Relaxed structures from a DFT study of these cases:
- B on Si's site with added H near the interface of pseudomorphic Si0.75Ge0.25 on Si(001)
- B on Si's site near the interface of pseudomorphic Si0.75Ge0.25 on Si(001)

They can include metastable forms and reference structures, such as a clean host or a free molecule. Learned potentials proposed many of the starting structures, and made any amorphous part.

A periodic cell (BGe30HSi209, charge -1, net moment 1 μB), relaxed in r2SCAN:
241
Lattice="12.174 0 0 0 12.174 0 0 0 32.9198" pbc="T T T"
Si 7.919 0.6 0.699
Si 11.567 1.857 0.703
Si 3.043 3.034 0.718
Si 6.684 4.288 0.698
Ge 10.348 5.477 0.726
Si 1.834 6.688 0.718
Si 5.474 7.928 0.716
Ge 9.126 9.138 0.726
Ge 0.632 10.314 0.704
Si 4.271 11.567 0.725
Ge 0.017 0.032 2.103
Si 3.661 1.218 2.093
Ge 7.314 2.446 2.094
Si 10.975 3.636 2.119
Si 2.415 4.853 2.071
Si 6.112 6.111 2.066
Si 9.757 7.312 2.133
Si 1.237 8.485 2.121
Si 4.863 9.742 2.1
Si 8.48 10.982 2.104
Si 1.864 0.621 3.487
Si 5.473 1.799 3.473
Si 9.167 3.032 3.491
Si 0.614 4.279 3.473
Ge 4.256 5.5 3.451
Si 7.917 6.712 3.452
Si 11.589 7.898 3.493
Si 3.047 9.143 3.482
Si 6.677 10.356 3.478
Ge 10.315 11.571 3.517
Si 7.303 8.519 4.808
Si 2.471 10.985 4.842
Si 6.094 0.009 4.857
Si 9.723 1.249 4.913
Ge 1.214 2.448 4.897
Ge 4.875 3.627 4.887
Ge 8.539 4.88 4.87
Si 0.019 6.08 4.872
Si 3.624 7.324 4.855
Si 10.986 9.712 4.852
Si 7.892 0.642 6.248
Si 1.84 6.688 6.246
Ge 5.489 7.888 6.225
Ge 9.145 9.082 6.221
Si 4.264 11.634 6.221
Si 11.531 1.84 6.296
Si 3.043 3.065 6.31
Si 6.711 4.249 6.276
Si 10.397 5.465 6.264
Ge 0.636 10.368 6.25
Si 7.307 2.442 7.646
Si 6.088 6.047 7.636
Si 9.742 7.248 7.628
Si 1.236 8.497 7.615
Ge 4.877 9.797 7.607
Ge 8.538 10.971 7.637
Si 0.001 0.036 7.655
Si 3.67 1.246 7.652
Si 10.949 3.663 7.676
Si 2.451 4.896 7.659
Si 1.834 0.638 9.001
Si 5.488 1.879 9.027
Si 9.105 3.056 9.045
Si 0.626 4.274 9.02
Si 4.292 5.463 9.04
Si 7.924 6.629 8.97
Ge 11.573 7.921 9.019
Si 6.698 10.344 9.016
Si 10.379 11.581 9.037
Ge 3.044 9.13 9.051
Ge 7.305 8.467 10.349
Ge 6.118 0.023 10.392
Si 9.726 1.218 10.381
Si 1.26 2.457 10.377
Si 4.915 3.682 10.449
Si 8.442 4.859 10.425
Si 0.06 6.089 10.4
Si 10.958 9.768 10.421
Si 2.378 10.991 10.378
Ge 3.774 7.299 10.5
Ge 10.333 5.524 11.739
Si 7.94 0.654 11.802
Ge 11.589 1.803 11.754
Si 3.057 3.063 11.768
Si 1.858 6.68 11.816
Si 9.125 9.151 11.753
Si 0.612 10.34 11.774
Ge 4.215 11.565 11.767
Si 6.627 4.441 11.928
Si 5.842 7.754 12.178
H 7.051 8.399 12.937
Si 7.31 2.508 13.119
Si 9.602 7.311 13.139
Si 1.198 8.509 13.135
Si 8.485 10.96 13.139
Si 3.619 1.238 13.153
Ge 10.968 3.672 13.182
Si 2.517 4.88 13.173
B 6.093 5.977 13.202
Ge 4.81 9.697 13.205
Si 12.171 12.13 13.163
Si 4.464 5.52 14.381
Si 7.694 6.597 14.378
Si 1.821 0.572 14.514
Ge 5.486 1.836 14.53
Si 9.092 3.076 14.539
Si 0.679 4.27 14.511
Ge 11.487 7.92 14.492
Si 10.325 11.539 14.502
Si 2.968 9.095 14.574
Si 6.682 10.354 14.553
Si 3.691 7.251 15.844
Si 7.279 8.459 15.826
Ge 9.711 1.213 15.894
Ge 1.23 2.422 15.908
Si 4.879 3.722 15.873
Si 8.483 4.912 15.866
Ge 0.009 6.069 15.915
Si 10.924 9.757 15.908
Si 2.412 10.945 15.906
Si 6.082 12.156 15.924
Si 5.474 7.916 17.24
Si 9.091 9.096 17.226
Si 7.877 0.595 17.299
Si 11.551 1.823 17.295
Si 3.089 3.069 17.264
Si 6.699 4.263 17.259
Si 10.303 5.462 17.261
Si 1.883 6.689 17.258
Si 0.586 10.352 17.266
Si 4.245 11.557 17.264
Si 3.657 1.223 18.62
Si 7.293 2.441 18.636
Si 10.934 3.654 18.635
Si 2.439 4.867 18.637
Si 6.082 6.091 18.616
Si 9.73 7.299 18.616
Si 1.23 8.516 18.609
Si 4.861 9.729 18.62
Si 8.501 10.923 18.617
Si 12.161 12.169 18.641
Si 1.825 0.615 19.984
Si 5.474 1.822 19.998
Si 9.118 3.037 20.001
Si 0.6 4.261 19.985
Si 4.265 5.48 19.993
Si 7.905 6.695 19.985
Si 11.568 7.905 19.969
Si 3.04 9.132 19.988
Si 6.682 10.336 19.992
Si 10.329 11.546 19.985
Si 1.209 2.436 21.35
Si 12.17 6.087 21.348
Si 10.957 9.727 21.344
Si 2.434 10.96 21.349
Si 9.728 1.204 21.351
Si 4.866 3.652 21.357
Si 8.514 4.87 21.354
Si 3.648 7.305 21.353
Si 7.298 8.515 21.356
Si 6.084 12.168 21.355
Si 7.908 0.601 22.72
Si 11.558 1.819 22.71
Si 3.036 3.045 22.714
Si 6.692 4.258 22.719
Si 10.344 5.477 22.713
Si 1.821 6.696 22.713
Si 5.473 7.91 22.719
Si 9.13 9.124 22.712
Si 0.606 10.348 22.709
Si 4.258 11.564 22.717
Si 3.648 1.218 24.077
Si 7.302 2.431 24.08
Si 10.952 3.649 24.074
Si 2.429 4.87 24.078
Si 6.083 6.085 24.082
Si 9.737 7.301 24.079
Si 1.214 8.523 24.076
Si 4.867 9.738 24.08
Si 8.522 10.951 24.08
Si 12.171 12.172 24.077
Si 1.823 0.609 25.44
Si 5.475 1.824 25.441
Si 9.129 3.04 25.442
Si 0.604 4.26 25.44
Si 4.256 5.476 25.442
Si 7.912 6.692 25.442
Si 11.563 7.913 25.441
Si 3.041 9.131 25.44
Si 6.695 10.344 25.442
Si 10.347 11.564 25.444
Si 9.739 1.217 26.808
Si 1.216 2.436 26.805
Si 4.868 3.65 26.804
Si 8.519 4.865 26.806
Si 12.171 6.087 26.805
Si 3.65 7.305 26.802
Si 7.305 8.519 26.805
Si 10.957 9.739 26.807
Si 2.434 10.958 26.803
Si 6.085 12.172 26.804
Si 7.91 0.608 28.168
Si 11.567 1.829 28.171
Si 3.045 3.044 28.168
Si 6.692 4.257 28.169
Si 10.345 5.475 28.168
Si 1.826 6.697 28.166
Si 5.478 7.91 28.163
Si 9.13 9.132 28.17
Si 0.611 10.349 28.167
Si 4.259 11.566 28.169
Si 0.006 0.002 29.53
Si 3.654 1.22 29.535
Si 7.3 2.432 29.534
Si 10.958 3.654 29.539
Si 2.438 4.873 29.529
Si 6.08 6.084 29.529
Si 9.735 7.302 29.528
Si 1.222 8.525 29.531
Si 4.873 9.736 29.525
Si 8.522 10.96 29.534
Si 1.83 0.61 30.898
Si 5.477 1.827 30.905
Si 9.126 3.041 30.897
Si 0.617 4.266 30.896
Si 4.258 5.481 30.902
Si 7.905 6.698 30.889
Si 11.565 7.91 30.884
Si 3.055 9.126 30.893
Si 6.693 10.35 30.893
Si 10.353 11.574 30.891
Si 8.5 4.868 32.246
Si 10.957 9.738 32.23
Si 2.475 10.961 32.248
Si 9.745 1.22 32.267
Si 1.223 2.439 32.261
Si 4.861 3.655 32.269
Si 0.022 6.1 32.253
Si 3.654 7.306 32.273
Si 7.28 8.518 32.251
Si 6.089 12.172 32.267

A periodic cell (BGe30HSi209), relaxed in r2SCAN:
241
Lattice="12.174 0 0 0 12.174 0 0 0 32.9198" pbc="T T T"
Si 7.923 0.603 0.697
Si 11.571 1.86 0.7
Si 3.047 3.037 0.716
Si 6.689 4.291 0.695
Ge 10.353 5.48 0.723
Si 1.837 6.691 0.715
Si 5.477 7.931 0.713
Ge 9.129 9.141 0.723
Ge 0.636 10.318 0.702
Si 4.274 11.57 0.722
Ge 0.022 0.039 2.102
Si 3.665 1.222 2.09
Ge 7.319 2.45 2.09
Si 10.979 3.64 2.116
Si 2.419 4.857 2.066
Si 6.117 6.114 2.062
Si 9.761 7.315 2.129
Si 1.241 8.488 2.117
Si 4.867 9.746 2.096
Si 8.484 10.984 2.101
Ge 4.262 5.503 3.446
Si 7.924 6.714 3.449
Si 1.87 0.628 3.486
Si 5.479 1.802 3.468
Si 9.173 3.034 3.487
Si 0.621 4.282 3.47
Si 11.595 7.901 3.489
Si 3.05 9.147 3.477
Si 6.68 10.36 3.473
Ge 10.32 11.575 3.513
Si 3.63 7.328 4.847
Si 7.307 8.523 4.801
Si 10.989 9.715 4.846
Si 2.474 10.99 4.836
Si 6.099 0.013 4.853
Si 9.727 1.252 4.91
Ge 1.22 2.457 4.899
Ge 4.881 3.631 4.881
Ge 8.546 4.883 4.865
Si 0.024 6.084 4.867
Si 7.896 0.644 6.244
Si 1.851 6.692 6.244
Ge 5.495 7.89 6.219
Ge 9.149 9.085 6.216
Ge 0.64 10.376 6.245
Si 4.265 11.642 6.212
Si 11.536 1.845 6.293
Si 3.056 3.071 6.311
Si 6.72 4.246 6.269
Si 10.407 5.467 6.263
Si 7.314 2.444 7.645
Si 6.102 6.048 7.623
Si 9.746 7.252 7.62
Si 1.227 8.498 7.603
Ge 4.88 9.804 7.591
Ge 8.538 10.971 7.632
Si 0 0.041 7.651
Si 3.673 1.249 7.651
Si 10.955 3.666 7.676
Si 2.455 4.906 7.662
Si 1.831 0.646 8.996
Si 5.492 1.879 9.023
Si 9.112 3.056 9.046
Si 0.636 4.275 9.022
Si 4.322 5.456 9.042
Si 7.935 6.625 8.968
Ge 11.576 7.926 9.021
Ge 3.044 9.157 9.039
Si 6.694 10.347 9.012
Si 10.377 11.584 9.033
Ge 7.296 8.462 10.332
Ge 6.115 0.025 10.392
Si 9.727 1.218 10.381
Si 1.262 2.459 10.381
Si 8.453 4.859 10.426
Si 0.069 6.095 10.392
Si 10.95 9.772 10.417
Si 2.366 11.004 10.377
Si 4.925 3.676 10.455
Ge 3.718 7.3 10.454
Ge 10.347 5.524 11.749
Si 9.12 9.147 11.749
Si 7.939 0.652 11.801
Ge 11.587 1.802 11.755
Si 3.06 3.059 11.77
Si 1.862 6.681 11.845
Si 0.605 10.34 11.776
Ge 4.21 11.566 11.763
Si 6.636 4.434 11.935
Si 5.882 7.756 12.214
H 7.06 8.425 12.952
Si 7.311 2.501 13.124
Si 9.593 7.308 13.137
Si 1.183 8.514 13.144
Si 8.468 10.954 13.135
Si 3.612 1.237 13.159
Ge 10.97 3.668 13.187
Si 2.521 4.871 13.183
B 6.09 5.966 13.205
Ge 4.785 9.702 13.206
Si 12.161 12.129 13.164
Si 4.465 5.514 14.391
Si 7.695 6.582 14.389
Si 1.813 0.569 14.516
Ge 5.482 1.832 14.531
Si 9.091 3.072 14.542
Si 0.677 4.266 14.518
Ge 11.477 7.917 14.502
Si 10.315 11.532 14.502
Si 2.958 9.09 14.583
Si 6.669 10.353 14.557
Si 3.687 7.246 15.849
Si 7.268 8.456 15.825
Ge 9.705 1.208 15.895
Ge 1.227 2.419 15.914
Si 4.878 3.716 15.879
Si 8.483 4.904 15.875
Ge 0.004 6.066 15.919
Si 10.913 9.756 15.911
Si 2.405 10.946 15.909
Si 6.071 12.155 15.929
Si 5.471 7.912 17.246
Si 9.084 9.093 17.228
Si 7.872 0.59 17.301
Si 11.547 1.817 17.297
Si 3.086 3.064 17.268
Si 6.696 4.258 17.265
Si 10.302 5.457 17.268
Si 1.88 6.685 17.262
Si 0.582 10.347 17.269
Si 4.238 11.553 17.27
Si 3.652 1.22 18.625
Si 7.288 2.436 18.64
Si 10.93 3.648 18.639
Si 2.435 4.863 18.64
Si 6.079 6.087 18.62
Si 9.724 7.296 18.619
Si 1.224 8.513 18.611
Si 4.856 9.727 18.624
Si 8.493 10.92 18.619
Si 12.156 12.165 18.643
Si 1.821 0.611 19.988
Si 5.47 1.817 20.002
Si 9.114 3.032 20.003
Si 0.596 4.257 19.987
Si 4.262 5.476 19.996
Si 7.902 6.691 19.989
Si 11.564 7.902 19.971
Si 3.036 9.127 19.991
Si 6.678 10.333 19.996
Si 10.325 11.542 19.986
Si 12.166 6.084 21.349
Si 10.953 9.724 21.346
Si 9.724 1.2 21.353
Si 1.205 2.433 21.352
Si 4.863 3.649 21.359
Si 8.511 4.867 21.356
Si 3.645 7.301 21.355
Si 7.295 8.512 21.358
Si 2.43 10.957 21.351
Si 6.08 12.165 21.358
Si 7.905 0.599 22.722
Si 11.555 1.816 22.712
Si 3.034 3.042 22.716
Si 6.69 4.256 22.721
Si 10.342 5.475 22.714
Si 1.818 6.693 22.714
Si 5.471 7.907 22.721
Si 9.127 9.121 22.714
Si 0.603 10.345 22.711
Si 4.255 11.561 22.719
Si 3.646 1.216 24.078
Si 7.3 2.429 24.081
Si 10.95 3.647 24.076
Si 2.427 4.868 24.079
Si 6.081 6.083 24.083
Si 9.736 7.299 24.08
Si 1.212 8.521 24.077
Si 4.865 9.736 24.081
Si 8.521 10.949 24.081
Si 12.169 12.17 24.078
Si 1.822 0.608 25.441
Si 5.473 1.823 25.441
Si 9.127 3.04 25.442
Si 0.603 4.258 25.44
Si 4.255 5.475 25.442
Si 7.911 6.691 25.443
Si 11.562 7.912 25.442
Si 3.039 9.13 25.441
Si 6.694 10.343 25.443
Si 10.346 11.563 25.444
Si 9.739 1.217 26.808
Si 1.216 2.436 26.805
Si 4.867 3.65 26.803
Si 8.519 4.865 26.806
Si 12.171 6.086 26.805
Si 3.65 7.304 26.802
Si 7.305 8.519 26.805
Si 10.957 9.739 26.807
Si 2.434 10.958 26.803
Si 6.085 12.172 26.804
Si 7.91 0.609 28.168
Si 11.567 1.829 28.171
Si 3.045 3.045 28.168
Si 6.692 4.258 28.169
Si 10.345 5.476 28.168
Si 1.826 6.697 28.166
Si 5.478 7.91 28.163
Si 9.131 9.133 28.169
Si 0.611 10.349 28.167
Si 4.26 11.566 28.169
Si 0.007 0.003 29.529
Si 3.655 1.222 29.534
Si 7.302 2.433 29.534
Si 10.959 3.655 29.538
Si 2.439 4.874 29.528
Si 6.082 6.086 29.528
Si 9.737 7.304 29.528
Si 1.223 8.526 29.53
Si 4.875 9.737 29.524
Si 8.524 10.962 29.533
Si 1.832 0.612 30.897
Si 5.479 1.828 30.904
Si 9.129 3.042 30.895
Si 0.619 4.268 30.894
Si 4.26 5.482 30.9
Si 7.907 6.7 30.887
Si 11.568 7.912 30.883
Si 3.056 9.128 30.892
Si 6.695 10.352 30.892
Si 10.355 11.576 30.89
Si 8.503 4.871 32.243
Si 7.282 8.52 32.248
Si 10.96 9.742 32.23
Si 2.478 10.964 32.246
Si 6.093 0.001 32.266
Si 9.748 1.223 32.265
Si 1.226 2.442 32.259
Si 4.864 3.657 32.267
Si 0.025 6.102 32.251
Si 3.657 7.308 32.271

A periodic cell (BGe30HSi209, charge -1, net moment 1 μB), relaxed in r2SCAN:
241
Lattice="12.174 0 0 0 12.174 0 0 0 32.9198" pbc="T T T"
Si 7.911 0.598 0.695
Si 11.559 1.853 0.7
Si 3.034 3.032 0.718
Si 6.677 4.286 0.697
Ge 10.339 5.473 0.722
Si 1.825 6.684 0.716
Si 5.466 7.926 0.713
Ge 9.117 9.135 0.72
Ge 0.624 10.309 0.698
Si 4.264 11.566 0.723
Ge 0.006 0.024 2.096
Si 3.651 1.215 2.091
Ge 7.303 2.441 2.091
Si 10.96 3.629 2.115
Si 2.4 4.849 2.069
Si 6.099 6.107 2.062
Si 9.742 7.308 2.126
Si 1.224 8.479 2.116
Si 4.851 9.738 2.095
Si 8.467 10.977 2.097
Ge 4.242 5.496 3.446
Si 7.903 6.709 3.446
Si 1.853 0.609 3.479
Si 5.463 1.796 3.471
Si 9.154 3.025 3.489
Si 0.595 4.273 3.468
Si 11.571 7.893 3.483
Si 3.033 9.136 3.475
Si 6.664 10.353 3.471
Ge 10.3 11.567 3.507
Si 3.603 7.319 4.85
Si 7.285 8.514 4.8
Si 10.964 9.707 4.839
Si 2.459 10.973 4.837
Si 6.08 0.001 4.853
Si 9.707 1.236 4.91
Ge 1.193 2.433 4.882
Ge 4.859 3.625 4.885
Ge 8.52 4.875 4.862
Si 12.166 6.075 4.863
Si 7.876 0.63 6.246
Si 1.81 6.682 6.229
Ge 5.471 7.881 6.217
Ge 9.124 9.079 6.212
Ge 0.611 10.363 6.233
Si 4.254 11.613 6.217
Si 11.515 1.829 6.289
Si 3.018 3.046 6.289
Si 6.695 4.251 6.273
Si 10.369 5.464 6.26
Si 3.647 1.226 7.63
Si 7.291 2.437 7.633
Si 2.413 4.874 7.623
Si 6.067 6.049 7.637
Si 9.708 7.247 7.626
Si 1.203 8.494 7.593
Ge 4.875 9.782 7.614
Ge 8.518 10.957 7.641
Si 12.161 0.024 7.65
Si 10.928 3.655 7.661
Si 1.825 0.621 8.995
Si 5.467 1.855 8.994
Si 9.089 3.05 9.033
Si 0.598 4.263 9.004
Si 4.241 5.435 8.989
Si 7.894 6.65 8.987
Ge 11.542 7.915 9.004
Ge 3.003 9.131 9.012
Si 6.694 10.325 9.042
Si 10.362 11.578 9.032
Ge 6.109 0.023 10.383
Si 9.714 1.219 10.373
Si 1.239 2.445 10.358
Si 4.858 3.65 10.393
Si 8.41 4.858 10.403
Si 0.005 6.074 10.382
Ge 3.657 7.254 10.419
Ge 7.261 8.455 10.43
Si 10.939 9.761 10.413
Si 2.376 10.978 10.379
Ge 11.578 1.798 11.744
Si 3.034 3.035 11.75
Ge 10.296 5.502 11.726
Si 7.928 0.67 11.793
Si 6.57 4.402 11.839
Si 1.796 6.657 11.782
Si 9.11 9.179 11.773
Si 0.601 10.336 11.769
Ge 4.23 11.535 11.771
Si 5.494 7.683 11.882
B 5.836 5.976 12.958
Si 3.621 1.22 13.138
Si 7.287 2.525 13.11
Si 2.465 4.857 13.136
Si 9.743 7.364 13.117
Si 1.259 8.52 13.115
Si 8.521 10.999 13.15
Ge 10.962 3.668 13.174
Ge 4.899 9.635 13.163
Si 0.011 12.136 13.159
H 6.875 6.303 13.732
Si 4.384 5.513 14.352
Si 1.834 0.572 14.51
Ge 5.48 1.834 14.519
Si 9.09 3.075 14.518
Si 0.664 4.26 14.512
Ge 11.583 7.956 14.517
Si 3.035 9.104 14.547
Si 6.725 10.363 14.532
Si 10.354 11.563 14.513
Si 8.121 6.778 14.683
Si 4.886 3.731 15.849
Si 3.703 7.258 15.834
Ge 9.722 1.23 15.901
Ge 1.242 2.421 15.907
Si 8.55 4.858 15.941
Ge 0.041 6.071 15.922
Si 7.318 8.574 15.936
Si 10.955 9.782 15.919
Si 2.441 10.942 15.892
Si 6.087 12.155 15.911
Si 7.885 0.597 17.292
Si 11.568 1.833 17.302
Si 3.104 3.081 17.257
Si 6.69 4.278 17.262
Si 10.363 5.47 17.307
Si 1.909 6.696 17.269
Si 5.477 7.912 17.251
Si 9.155 9.146 17.291
Si 0.62 10.362 17.269
Si 4.259 11.56 17.261
Si 0.011 0.004 18.645
Si 3.677 1.234 18.614
Si 7.304 2.446 18.63
Si 2.461 4.871 18.643
Si 6.1 6.101 18.631
Si 9.754 7.31 18.645
Si 1.248 8.524 18.615
Si 4.874 9.737 18.625
Si 10.97 3.65 18.666
Si 8.526 10.963 18.658
Si 1.847 0.626 19.986
Si 5.488 1.831 19.999
Si 9.131 3.043 20.004
Si 0.631 4.267 20.006
Si 4.28 5.486 20.003
Si 7.923 6.704 20.001
Si 11.594 7.914 19.988
Si 3.055 9.139 19.997
Si 6.696 10.344 20.001
Si 10.361 11.569 20.008
Si 6.095 0.002 21.358
Si 9.746 1.22 21.365
Si 1.232 2.439 21.363
Si 4.881 3.656 21.363
Si 8.528 4.873 21.361
Si 0.015 6.092 21.362
Si 3.662 7.311 21.362
Si 7.311 8.524 21.366
Si 10.973 9.737 21.356
Si 2.449 10.97 21.353
Si 7.921 0.607 22.723
Si 11.575 1.832 22.722
Si 3.054 3.05 22.725
Si 6.705 4.262 22.726
Si 10.358 5.482 22.719
Si 1.838 6.702 22.725
Si 5.485 7.916 22.727
Si 9.143 9.131 22.72
Si 0.622 10.357 22.717
Si 4.27 11.572 22.723
Si 0.006 0.004 24.084
Si 3.659 1.222 24.086
Si 7.312 2.433 24.085
Si 10.964 3.657 24.085
Si 2.441 4.874 24.086
Si 6.093 6.088 24.087
Si 9.746 7.305 24.084
Si 1.225 8.53 24.083
Si 4.876 9.744 24.084
Si 8.531 10.956 24.086
Si 1.831 0.614 25.446
Si 5.485 1.827 25.447
Si 9.137 3.044 25.447
Si 0.614 4.267 25.448
Si 4.266 5.481 25.448
Si 7.92 6.696 25.447
Si 11.572 7.918 25.445
Si 3.05 9.136 25.446
Si 6.702 10.349 25.446
Si 10.355 11.569 25.448
Si 6.09 0 26.808
Si 9.744 1.22 26.811
Si 1.221 2.439 26.809
Si 4.873 3.652 26.808
Si 8.523 4.867 26.808
Si 0.003 6.091 26.81
Si 3.655 7.308 26.806
Si 7.309 8.521 26.808
Si 10.96 9.741 26.809
Si 2.438 10.962 26.808
Si 7.913 0.61 28.17
Si 11.57 1.831 28.173
Si 3.048 3.047 28.171
Si 6.696 4.259 28.172
Si 10.348 5.476 28.169
Si 1.83 6.701 28.17
Si 5.481 7.912 28.166
Si 9.133 9.134 28.171
Si 0.613 10.351 28.169
Si 4.262 11.568 28.172
Si 0.005 0.003 29.531
Si 3.652 1.221 29.536
Si 7.299 2.432 29.536
Si 10.956 3.654 29.54
Si 2.437 4.874 29.531
Si 6.079 6.084 29.531
Si 9.733 7.301 29.528
Si 1.22 8.526 29.532
Si 4.872 9.736 29.526
Si 8.521 10.96 29.535
Si 1.827 0.61 30.898
Si 5.474 1.828 30.905
Si 9.124 3.041 30.897
Si 0.615 4.265 30.896
Si 4.256 5.481 30.902
Si 7.902 6.697 30.888
Si 11.562 7.908 30.883
Si 3.052 9.127 30.893
Si 6.69 10.351 30.892
Si 10.351 11.574 30.89
Si 8.492 4.866 32.243
Si 7.272 8.515 32.247
Si 10.95 9.735 32.226
Si 2.469 10.96 32.247
Si 9.739 1.218 32.264
Si 1.216 2.437 32.261
Si 4.854 3.653 32.27
Si 0.015 6.096 32.252
Si 3.646 7.304 32.272
Si 6.082 12.171 32.265
